gas-phase reaction [LuEt3]2 → 2 LuEt3; ωB97M(2)//PBE0-D3(BJ) (remark: not checked against measurements); dissociation enthalpy at 298 K 227.2 kJ/mol
WC (No. 187), oxygen atoms randomly occupying carbon lattice sites, 5.9 defects per 100 lattice sites, i.e. 12% of the C sublattice; r2SCAN on PBEsol geometries; g(EF), electronic density of states per atom at the Fermi level 0.22 states/(eV atom)
N2O adsorbed at the hydroxylated (001) surface of anatase TiO2, with a terminal OH density of 4.7 nm⁻², coverage 0.78 × 10¹⁴ cm⁻², molecular state; HSE06-D3//r2SCAN+rVV10 (remark: not checked against measurements; the real surface's reconstruction is left out); binding energy to the surface (negative if bound) -0.35 eV
the gas-phase oxidative addition Ir(EtCp) + NH3 → IrH(EtCp)(NH2); PW6B95-D3(BJ)//ωB97X-D3(BJ) (remark: the same calculation in ωB97M-V missed its lab check on activation energies; strong spin-orbit coupling is left out); activation enthalpy ΔH‡ at 298 K for the triplet pathway from isolated reactants -69.1 kJ/mol
oxygen vacancy in Pt(111)/amorphous HfO2/Pt(111) capacitor stack, interface 1, a-HfO2 side, 3.5 Å from the electrode's surface plane, site bonded to 3 Hf, 9.9×10¹³ /cm²; HSE06 (remark: one site in one model; includes another atom's leaving its site; run without spin; not checked against measurements); defect formation energy, EF set by the metal electrode, μ from the total energy of the O2 molecule 1.35 eV; ΔE_scav for O from this site to an interstitial position in the bulk-like part of the electrode (< 0 favourable) 2.30 eV
corundum (Al2O3), iron in an interstitial position, charge +1, spin 3/2, about Ci symmetry, nucleus: O with 4 Al at 1.88 to 2.04 Å and 1 Fe at 2.06 Å, 2.06 Å from the atom with the most spin, mean of 4 alike; PBEsol on HSE06 geometries; ¹⁷O isotropic hyperfine coupling constant -14.0 MHz; axial component of the ¹⁷O hyperfine tensor, (A∥ − A_iso)/2 -2.63 MHz; ¹⁷O quadrupole coupling constant 1.45 MHz; net spin within the atom's Voronoi cell 0.055 electrons
5-layer stack of BN in Ab Bc Ca Ab Bc stacking, stacking listed bottom to top, anions in uppercase; HSE06 on r2SCAN+rVV10 geometries (remark: not checked against measurements); calculated band gap 5.3 eV
amorphous In-Ga-Zn-O (In:Ga:Zn = 1:3:2), O atom (bonded to 1 In and 2 Ga; 3.92 Å from the defect) at an O vacancy holding one H (charge +1; as H on metal; the missing O was bonded to 1 Ga and 3 Zn; nearest metals Ga at 1.7 Å, Zn at 2.1 Å, Zn at 2.1 Å, Zn at 2.3 Å and Ga at 3.0 Å); r²SCAN (remark: not checked against measurements; a learned potential made the glass; without the cell's charged background, about 0.2 eV higher per unit of positive charge; with the core hole its sign may differ); initial-state chemical shift of the O 1s binding energy from its mean in the defect-free film 0.04 eV; initial-state O 1s core-level binding energy shift relative to the same atom in the defect-free structure 0.03 eV
TiSi2 (No. 63), oxygen in an interstitial position, lowest-energy site, O coordinated by 2 Si and 2 Ti, O from H2O with H2 as by-product; r²SCAN (remark: not checked against measurements); solution energy without ZPE correction 1.82 eV; dissolution energy including zero-point vibrational energy 1.61 eV
a-HfO2 functionalized with OH at 6.7 groups/nm², C atom (in CH3; bonded to 3 H, and to O of the surface) of reacted CH2 (turned into CH3 (with H from the slab, on O)), adsorbed at an areal density of 0.84/nm²; r2SCAN on r2SCAN+rVV10 geometries (remark: one small patch, and a learned potential made the glass; other products may be lower); initial-state Bader charge of C (no core hole) 0.53 e; net Bader charge of the core-ionized carbon atom, core-hole charge included -0.59 e; adsorbate Bader electron gain in the core-hole state (overstates charge transfer) 0.63
MgO (Fm-3m), Na on Mg's site, charge -1, no free-carrier scattering, 1e20 defects/cm³; PBEsol (partly with r2SCAN force constants) + T-matrix and Boltzmann transport (remark: the same calculation in r2SCAN missed its lab check on dopants that give free carriers; the defect's scattering is probably a little low); average inverse relaxation time for phonon-defect scattering at 2 THz (force-constant change ΔK only) 0.047 ns⁻¹; average inverse relaxation time for phonon-defect scattering at 3 THz (force-constant change ΔK only) 0.26 ns⁻¹; average inverse relaxation time for phonon-defect scattering at 4 THz (force-constant change ΔK only) 0.85 ns⁻¹; average inverse relaxation time for phonon-defect scattering at 6 THz (force-constant change ΔK only) 5.3 ns⁻¹; average inverse relaxation time for phonon-defect scattering at 8 THz (force-constant change ΔK only) 44 ns⁻¹; average inverse relaxation time for phonon-defect scattering at 12 THz (force-constant change ΔK only) 83 ns⁻¹
monoclinic Ga2O3, carbon-for-oxygen substitution, 4-fold Ga-coordinated O site, mean distance 2.01 Å, total magnetic moment 1 μB for q = -1 and 0 μB for q = -2, metastable configuration for q = -1; r²SCAN (remark: the host also self-traps holes; such energies were too low in their lab check); vertical luminescence energy for valence-band hole capture, initial defect charge -2 1.56 eV
reaction Ru(C6H6)(chd)* → Ru(cyclo[CH2CHCHCHCHCH])(C6H6)* + H* on Ru(0001) precovered with 10.1 H per nm², 1.59 nm² cell, chd: 1,3-cyclohexadiene; rev-vdW-DF2 (remark: this method missed its lab check on clean surfaces' barriers; the search may have missed a lower arrangement of the layer); activation energy (Ea) relative to the adsorbed reactant state 1.17 eV; ΔEa,app (covered − clean), with gas-phase reference states 0.24 eV
dissociative electron ionisation of an isolated GaBr3 molecule into GaBr2⁺, atomic bromine and 2 outgoing electrons; r2SCAN-D4//ωB97X-D3(BJ) (remark: not checked against measurements); thermochemical threshold at 0 K 11.41 eV
cubic ZrO2 (111) slab model (space group P-43m, 5 cation layers, no substrate), in-plane lattice relaxed, with areas as cut, bare, held to its symmetry; r2SCAN+rVV10 (remark: not checked against measurements; keeps its phase only while its symmetry is held); average nearest-neighbour bond length in cation plane 1 starting from the higher-vacuum-level face 2.171 Å; average nearest-neighbour bond length in cation plane 2 starting from the higher-vacuum-level face 2.167 Å; average nearest-neighbour bond length in cation plane 3 starting from the higher-vacuum-level face 2.169 Å; average nearest-neighbour bond length in cation plane 4 starting from the higher-vacuum-level face 2.170 Å; average nearest-neighbour bond length in cation plane 5 starting from the higher-vacuum-level face 2.175 Å
Zr2Si (No. 140), silicon vacancy defect; r²SCAN; relaxation volume V_rel calculated with a supercell of 96 lattice sites -3.9 Å3
gas-phase reaction RhCp(CO)(CNMe) → RhCp(CO) + CNMe, CNMe: methyl isocyanide; ωB97M(2)//PBE0-D3(BJ) (remark: not checked against measurements; a ground state's spin is unsure); BDE_298 241.2 kJ/mol
gaseous SiF2Br, name: bromodifluorosilyl radical; ωB97X-D3(BJ); distance between the central Si atom and a coordinating F atom 1.591 Å; Si–Br interatomic distance 2.201 Å; Br–Si–F valence angle 109 degrees; bond angle ∠(F–Si–F) 107 degrees
RhAl (No. 221), (111) surface, Rh atom 1.54 Å beneath the outermost atom of a slab with a stepped cut, thickness 15.5 Å, in-plane cell 4.21 Å × 7.29 Å; r²SCAN; Bader charge -2.25 e; shortest rhodium-aluminum distance 2.503 Å
β-Si3N4(0001) with surface group densities of 6.0 nm⁻² for NH2 and 6.0 nm⁻² for NH, etch step (*N)2(*NH)Si(OH) + HF(g) → (*N)2SiF(OH)···*NH2 (HF adding across the Si-N back bond (to *NH)), simulation cell of 1.50 nm²; transition-state theory on rev-vdW-DF2//r2SCAN+rVV10 (remark: r2SCAN+rVV10 missed its lab check on barriers; a higher saddle may lie on the way); log10 reaction rate (s⁻¹ per free site, from gas, 1 Torr, 250 °C) -4.0; log10 reaction rate (s⁻¹ per free site, from gas, 1 Torr, 600 °C) -1.4; log10 of the rate constant in s⁻¹ for reaction from the adsorbed state at 25 °C -10.0; log10 of the rate constant in s⁻¹ for reaction from the adsorbed state at 250 °C -0.5; log10 of the rate constant in s⁻¹ for reaction from the adsorbed state at 600 °C 4.5
reaction MoF3(NH2)(g) + e⁻ → MoF3(g) + NH2⁻(g); ωB97M-V//ωB97X-D3(BJ) (remark: not checked against measurements); thermochemical threshold at 0 K 2.20 eV
two-atom system of uncharged Ni and Ge in free space, spin-polarized (unrestricted), lowest state found; scalar-relativistic r2SCAN; net number of unpaired electrons at 0.6 Å 2; net number of unpaired electrons at 0.7 Å 2; net number of unpaired electrons at 0.8 Å 2; net number of unpaired electrons at 0.9 Å 2; net number of unpaired electrons at 1.1 Å 2; net number of unpaired electrons at 1.2 Å 2
the C11b WSi2(110) / 7.1 F atoms per nm² / C11b WSi2(110) junction, listed from the bottom up, close-packed rows parallel; LAK + Landauer transport (remark: the same calculation in r2SCAN missed its lab check on sharp joins of pure metals; an idealized interface; sensitive to the cell, as the crystal has few channels; a lower structure may exist); resistance-area product 12.5 fΩ m²; mean reflection coefficient for electrons 60.9 %; Landauer conductance per unit cross-sectional area 0.04879 ×10¹⁵ S/m²
TiO2 in the rutile structure with V on 2 of the Ti sites and N on 2 of the O sites in 8 formula units, lowest-energy ordering found, stress-free lattice, symmetry P1, ideal rutile axes chosen so that a ≤ b, single domain, mechanically clamped response at 0 K; PBEsol (remark: the same calculation in r2SCAN+rVV10 missed its lab check; the cell is polar, so this may be a frozen ferroelectric's response; undoped rutile TiO2 comes out much too soft); Tr(ε_static)/3 75.7; static dielectric constant along a 76.7; b-axis static k value 71.2; static permittivity εc 79.2
bixbyite In2O3 (No. 206), hafnium–oxygen complex (Hf_{In}–O_{i}), -1 charge state, on the indium site with 6 oxygen neighbors between 2.13 and 2.23 Å; r²SCAN; Bader partial charge q on one oxygen atom lying 3.3 Å from the defect center -1.31 e; average partial charge from Bader analysis of 2 oxygen atoms 3.4 Å away from the defect center -1.28 e; Bader partial charge q on one indium atom lying 3.5 Å from the defect center 1.93 e; Bader partial charge q on one oxygen atom lying 3.6 Å from the defect center -1.29 e
amorphous In-Ga-Zn-O (In:Ga:Zn = 4:2:3), 11 O atoms (those within 4 Å of the defect) at interstitial H (charge -1; as H on metal; nearest metals In at 1.8 Å, In at 2.1 Å, Zn at 2.5 Å, Ga at 2.5 Å and Zn at 3.2 Å); r²SCAN (remark: not checked against measurements; a learned potential made the glass; usually not the lowest form at this charge; without the cell's charged background, about 0.2 eV higher per unit of positive charge); average initial-state O 1s core-level binding energy shift relative to the same atoms in the defect-free structure -0.11 eV
two-atom system of uncharged Ni and Nb in free space, collision: head-on, energy: CM frame, electronic state: lowest found; scalar-relativistic LDA (remark: not checked against measurements); closest-approach distance at 1 eV 1.555 Å; closest-approach distance at 3 eV 1.502 Å; closest-approach distance at 10 eV 1.384 Å; closest-approach distance at 30 eV 1.221 Å; closest-approach distance at 100 eV 1.003 Å; closest-approach distance at 300 eV 0.799 Å
CCCHCHCCHO* dissociation to CCCHCHCCO* + H* at the (111) surface of molybdenum; harmonic transition-state theory on r2SCAN+rVV10//rev-vdW-DF2 (remark: the same calculation in rev-vdW-DF2 missed its lab check on barriers); log10 of the rate constant of the forward reaction in s⁻¹ at 200 °C 11.1; log10 of the rate constant of the forward reaction in s⁻¹ at 300 °C 11.5; log10 of the rate constant of the forward reaction in s⁻¹ at 400 °C 11.8; log10 kb (s⁻¹ per site, unit coverages) at 300 °C 4.3
(101)-oriented α-cristobalite SiO2 with 4.9 single surface silanol groups per square nanometer, etch step (*NH)(*O)2SiF + HF(g) + NH3(g) → (*NH)(*O)SiF2 + *OH + NH3(g) (HF breaking the Si-O back bond, with NH3 as the proton's relay; NH in place of one of the site's O neighbours), simulation cell of 1.63 nm²; HSE06-D3(BJ)//r2SCAN+rVV10 with a ωB97M-V cluster correction (remark: r2SCAN+rVV10 missed its lab check on barriers; a barrierless path may exist; the saddle may be that of another motion); barrier height relative to the separated reactants -0.26 eV; reverse activation barrier measured from an intermediate state 0.16 eV
gaseous SiBrI, name: bromoiodosilylene; B2GP-PLYP-D3(BJ)//ωB97X-D3(BJ); IP_vert 9.14 eV; adiabatic ionization energy (AIE) 8.84 eV
amorphous In-Ga-Zn-O (In:Ga:Zn = 3:1:2), Zn atom (bonded to 4 O; to 5 O without the defect; 1.99 Å from the defect) at an O vacancy (charge 0; the missing O was bonded to 1 In and 3 Zn; nearest metals In at 1.7 Å, Zn at 2.0 Å, Zn at 2.3 Å, Zn at 2.5 Å and Zn at 3.4 Å); r²SCAN (remark: such values missed their lab check; a learned potential made the glass; it may ionize in a larger cell); ⁶⁷Zn C_Q 12.8 MHz; η (EFG) 0.89
NaPd3Si2 (No. 44), after r2SCAN structural relaxation, unit cell with c < a < b; LAK; Sharvin conductance per unit area through the (001) plane 0.225 ×10¹⁵ S/m²; Sharvin conductance per unit area through the (100) plane 0.209 ×10¹⁵ S/m²; Sharvin conductance per unit area through the (010) plane 0.245 ×10¹⁵ S/m²; Sharvin conductance per unit area through the (110) plane 0.237 ×10¹⁵ S/m²; Sharvin conductance per unit area through the (101) plane 0.235 ×10¹⁵ S/m²; Sharvin conductance per unit area through the (011) plane 0.235 ×10¹⁵ S/m²